First-principles data

Compound, Case, Theory, Remark, Distance from Co to each of its 4th through 6th closest Si neighbors [Å], Bond-stretching force constant k between Co and its 4th through 6th closest Si atoms [eV/Å²]
3C-SiC, "Co at an interstitial site, q = +1, 2 unpaired spins", HSE06, "from a small supercell, whose images affect the defect strongly", 2.36, 3.7